Computed values

[HSE06+BSE] SnNa2TeO6 (#146), +1% uniaxial strain parallel to [0001]: lowest direct exciton binding energy = 0.873 eV, refractive index at 589 nm including excitonic effects = 1.905